First-principles data

DFT (LDA) gives a sheet of MoSSe (+6% in-plane biaxial strain) (remark: doubtful) a CBM depth below vacuum of 5.02 eV.
DFT (r2SCAN) predicts that a sheet of GeBi2Te4 has a CBM depth below vacuum of 4.13 eV.